| compound | symmetry | functional | result |
|---|---|---|---|
| La4Pd12Zn | Im-3m | DFT (r2SCAN) | interband ε2 at 0.5 eV 20; interband ε2 at 0.75 eV 11; interband ε2 at 1 eV 14; interband ε2 at 1.25 eV 16; interband ε2 at 1.5 eV 22; interband ε2 at 2 eV 18 |
| intermetallic Ca₂PdPt₂ | C2/c | DFT (r2SCAN) | interband ε2 at 3 eV 10; interband ε2 at 5 eV 6.5 |